Calculations on the (11-20) surface of HfZrCSb (P-3m1) (6.8 Å film) with HSE12s yield a theoretical band gap of 0.00 eV. With r2SCAN+rVV10, we obtain for the (10-11) face of NiCu<sub>2</sub>Sn<sub>4</sub> intermetallic (R-3m, no. 166) (10.8 Å thick) a theoretical band gap of 0.00 eV. With HSE06, we obtain for Sn2SeSTe2 (Pm) a theoretical band gap of 0.00 eV. Calculations on the (110) surface of PtAuAgZn (P4mm) (4.1 Å film) with optB88-vdW yield a theoretical band gap of 0.00 eV. With HSE12s, we obtain for the (10-10) face of PdNi<sub>5</sub> intermetallic (P-62m, no. 189) (3.8 Å thick) a theoretical band gap of 0.00 eV. Calculations on a (100) film of BaMgIn3 (about 7 Å thick, with Al for the outermost In) with r2SCAN yield a theoretical band gap of 0.00 eV. Calculations on ordered Rb<sub>0.5</sub>Li<sub>0.5</sub>Br (Immm, no. 71) with HSE06 yield a theoretical band gap of 5.32 eV. Calculations on Bi<sub>2</sub>O<sub>3</sub> (bismuth oxide) (P31c, no. 159) with HSE06 yield a theoretical band gap of 2.49 eV. When Bi2O3 (α, monoclinic, P21/c) is measured, the band gap is 2.8 eV.